CrVO₃ (space group R3̄) by HSE06 -> electronic permittivity 5.58, refractive index 2.36, birefringence 0.059, reflectance below the gap 0.164, electronic polarisability 7.17 Å³ per formula unit